Calculations on Co$_{2}$BiNaO$_{6}$ (R3, #146) with DFT-r2SCAN yield a crystal density of 6.87 g/cc, an E$_{compound}$ − E$_{competing}$ phases of 105 meV atom⁻¹ and a cohesion energy of 4.23 eV per atom.
With r²SCAN+rVV10, we obtain for PbTlF$_{3}$ (R3c, #161) a crystal density of 8.14 g/cc, an E$_{compound}$ − E$_{competing}$ phases of 39 meV atom⁻¹ and a cohesion energy of 3.89 eV per atom.
With r²SCAN+D3, we obtain for MgPtO$_{6}$H$_{6}$ (R3, #146) a crystal density of 4.92 g/cc and an E$_{compound}$ − E$_{competing}$ phases of -7 meV atom⁻¹.
With DFT-PBE, we obtain for Al$_{4}$Pt$_{4}$Y$_{3}$ (Immm, #71) a crystal density of 9.07 g/cc, an E$_{compound}$ − E$_{competing}$ phases of 4 meV atom⁻¹, a cohesion energy of 5.53 eV per atom and a total density of states (TDOS) at E$_{F}$ of 0.64 per eV per atom.
With DFT-r2SCAN, we obtain for RuNiSrB$_{2}$ (P4/nmm, #129) a crystal density of 5.76 g/cc, an E$_{compound}$ − E$_{competing}$ phases of 152 meV atom⁻¹, a cohesion energy of 5.30 eV per atom and a total density of states (TDOS) at E$_{F}$ of 0.55 per eV per atom.
Calculations on NbCsBr$_{3}$ (P$\bar{6}$m2, #187) with r²SCAN+rVV10 yield a crystal density of 4.95 g/cc, an E$_{compound}$ − E$_{competing}$ phases of 57 meV atom⁻¹ and a cohesion energy of 3.80 eV per atom.
Calculations on niobium monoboride (Pnma, #62) with DFT-PBE yield a crystal density of 7.49 g/cc, a cohesion energy of 7.41 eV per atom and a total density of states (TDOS) at E$_{F}$ of 0.22 per eV per atom. Experiment gives NbB (Bf, orthorhombic, Cmcm) a density of 7.6 g/cm³.
With DFT-PBE, we obtain for M-ytterbium tantalate a crystal density of 9.42 g/cc, an E$_{compound}$ − E$_{competing}$ phases of -31 meV atom⁻¹, a cohesion energy of 6.68 eV per atom and a total density of states (TDOS) at E$_{F}$ of 0.55 per eV per atom.